DFT results

We ran PET-OMAD-S (machine-learned potential) on SrCu2Al3 (P6/mmm, No. 191) and found that its volume is 17.6 A^3/atom.
When AlB3As4 (R3m) (at 8 GPa) is calculated with GFN1-xTB (tight binding), the volume is 14.2 A^3/atom.